DFT results

bare Si(100)-p(2×2) surface with asymmetric dimers, one impact of a neutral 50 eV Ar atom, incident at 55° from the normal, on a line that passes 1.52 Å from Si 0.7 Å below the top and 1.34 Å from Si 1.4 Å below the top, slab at 0 K; RPBE on r²SCAN geometries (remark: not checked against measurements; not converged with the k-mesh; one trajectory, not a mean); lasting energy change (of the relaxed slab and whatever left it, at rest, over the untouched slab and the free projectile) 5.86 eV